Computed values

At the BLYP level, chlorine substituting for iodine ($\mathrm{Cl_{I}}$) (site 2 of 2) in a sheet of Bi$_2$SSeI$_2$ (1 in 12) (remark: doubtful) shows an electron affinity of 4.16 eV.